First-principles data

crystal & space group & case & theory & remark & result \\
\hline
ordered PbS0.2Se0.2Te0.6 & R3m, No. 160 & - & DFT-PBEsol & - & electron effective mass m* 0.35 m_0 \\
ZnMn2TiO6 & R3, No. 146 & - & DFT-r2SCAN & - & volume per atom 10.2 Å³/atom \\
La6GeAs2 & Amm2 & - & mBEEF & doubtful: the cells may differ in a second way, such as a distortion that only some of them made, so their differences needn't come from the stated change & electronic density of states near the Fermi level (within about 0.2 eV) 1.200 states/eV per atom \\
Co3Al2Si & P4/mmm, No. 123 & without spin polarization & DFT (LDA) & - & calculated band gap 0.00 eV \\